Simulation summary

Q: What does rev-vdW-DF2 give for Ni(CO)4* on Al/Ni-terminated NiAl(110) precovered with 2.1 CH3CH(CH2)CH3/nm² (slab cell with a surface area of 0.94 nm²) (remark: an adsorbed state may be short-lived)?
A: The shortest bond from adsorbate Ni to surface Ni is 2.52 angstrom, the d_min(Ni–Al), adsorbate Ni to surface Al is 2.67 angstrom, the d_min(C–Ni), adsorbate C to surface Ni is 1.79 angstrom, the maximum Ni-C bond length within the adsorbate is 2.12 angstrom and the maximum C-O bond length within the adsorbate is 1.18 angstrom.